First-principles data

| Crystal | Space group | Method | Remark | Energy of formation [eV per atom] |
|---|---|---|---|---|
| BeNi | Pm-3m | SevenNet-0 (machine-learned potential) | - | -0.5 |
| MoW₂Si₆ | C222 | PBEsol | doubtful: it includes the strain energy of another functional's geometry | -0.4 |